Simulation summary

K1 Li1 Se1 (P4/nmm) / HSE06 / calculated band gap 3.62 eV
Bi1 K2 Mg2 Sb1 (P4mm) / HSE06 / calculated band gap 1.48 eV